DFT results

HISS run on Y3RuZn2 (P4/mmm, No. 123) (remark: without LO-TO splitting) finished: highest optical phonon frequency at Γ = 203 cm⁻¹
DFT-r2SCAN run on Al3BP3Sb (P3m1) (remark: doubtful: the k-mesh, or the interpolation on it, may be too coarse; without LO-TO splitting) finished: highest optical phonon frequency at Γ = 567 cm⁻¹
DFT-PBEsol run on TiNiSi4 (R-3m, No. 166) (remark: without LO-TO splitting) finished: highest optical phonon frequency at Γ = 419 cm⁻¹
MACE-MPA-0 (machine-learned potential) run on Ti3Cu4 (I4/mmm, No. 139), -1% uniaxial strain along [001] (remark: without LO-TO splitting) finished: highest optical phonon frequency at Γ = 287 cm⁻¹